| Crystal | Space group | System | Functional | Remark | Result |
|---|---|---|---|---|---|
| non-crystalline InGaZnO4 carrying 6.9 OH per nm² of surface | - | surface Ga atom (bonded to 5 O; 4.4 Å below the adsorbate-free surface's top heavy atom) beside reacted SiH2I2 (split into SiH2 (on O), I (on Zn) and I (on In)), adsorbed at a surface density of 0.86 × 10¹⁴ per cm² | r2SCAN on r2SCAN+rVV10 geometries | one small patch, and a learned potential made the glass; the surface is metastable, as it has a lower form; other products may be lower | Bader effective charge of gallium in the ground state 1.93 e; Bader charge on Ga in the core-hole state, including the charge of the hole 2.31 e |
| β-Ga2O3 | C2/m | Ge on Ga's site next to interstitial O, charge -1, on the Ga site with 4 O at 1.84 to 1.87 Å | r²SCAN | - | Bader atomic charge at a single Ga site (distance to defect centre: 3.9 Å) 1.91 e; Bader atomic charge at a single O site (distance to defect centre: 4.2 Å) -1.30 e; Bader atomic charge at a single O site (distance to defect centre: 4.7 Å) -1.30 e; Bader atomic charge at a single Ga site (distance to defect centre: 4.7 Å) 2.00 e |
| wurtzite GaN | - | defect pair of an O atom occupying a N lattice site and a Mg atom occupying a Ga lattice site (O_N–Mg_Ga), defect charge of 0 | r²SCAN | - | 3-atom average of the Ga net atomic charge (Bader) at 2.5 Å from the defect center 1.65 e; 2-atom average of the N net atomic charge (Bader) at 2.5 Å from the defect center -1.73 e; Bader atomic charge at a single N site (distance to defect centre: 2.6 Å) -1.73 e; 2-atom average of the N net atomic charge (Bader) at 3.3 Å from the defect center -1.61 e; 2-atom average of the Ga net atomic charge (Bader) at 3.3 Å from the defect center 1.61 e; 2-atom average of the N net atomic charge (Bader) at 3.7 Å from the defect center -1.62 e |
| zinc blende AsGa | F-43m, no. 216 | O atom occupying an As lattice site (O_As), charge +1, atom: Ga with 1 O at 2.02 Å and 3 As at 2.45 to 2.51 Å, 2.0 Å from the defect | r²SCAN | - | ground-state partial charge on gallium from Bader analysis 0.91 e; Ga Bader charge variation ΔQ with respect to the perfect lattice 0.24 e |